compound & symmetry & case & functional & result & measured \\
\hline
beta-MoSi2 & P6222 & - & mTASK & onset of strong absorption (10 per μm) 1.528 eV; reflectance at 589 nm 52.57 %; refractive index at 589 nm 5.733; extinction coefficient at 589 nm 1.737; refractive index at 193 nm 3.125; extinction coefficient at 193 nm 3.485 & MoSi2 (C11b, I4/mmm): refractive index 3.684 (single crystal, at 400 nm, in the basal plane, ellipsometry) \\
tetragonal NbAl8 & I4/mmm & - & MS2 & calculated band gap 0.00 eV & - \\
trigonal ordered Ti0.8Zr0.2Se2 & P-3m1 & +0.75% shear strain between [1-100] and [11-20] & r²SCAN+D3(BJ) & mean distance to the nearest neighbour 2.575 Å; shortest distance from Ti to its first shell of neighbours 2.555 Å; longest distance from Ti to its first shell of neighbours 2.562 Å & - \\
orthorhombic CaPdP & Pmc2_1 & - & HSE06 & volume 19.8 Å³/atom & - \\
rhombohedral La2FeCoO6 & R-3 & - & HSE06 & largest spin moment on one atom 4.130 μB & - \\
tetragonal TmMn2Ge2 & I4/mmm & - & SCAN+rVV10 & magnetic moment 1.27 μB/atom & - \\
monoclinic ordered Sn0.5Ge0.5SSe & Cm & +2% biaxial strain in the (100) plane, other dimensions held & r²SCAN+D3(BJ) & energy relative to the unstrained cell 9.045 meV/atom; mean in-plane stress, positive in tension 3.134 GPa & - \\
cubic RhSn & Pm-3m & - & HSE06 & calculated band gap 0.00 eV & - \\